Calculated properties

r2SCAN+rVV10 run on otherwise clean Si(001)-2×1 with its in-plane lattice constant strained by −1.5%, reaction BH2* → BH* + H* (decomposition of an adsorbed fragment; the group's H moves to a surface Si atom that is three or more bonds from its site, and its B atom bonds to a surface Si atom that is two bonds from its site) at the two atoms of one dimer (Si-BH2 and Si-H), 2.29 nm² slab cell (remark: a state with two lone dangling bonds may have a lower, spin-polarized form; the surface rearranged as it relaxed) finished: r(H-Si), bond formed, in the product geometry = 1.49 Å, r(B-Si), bond formed, in the product geometry = 1.99 Å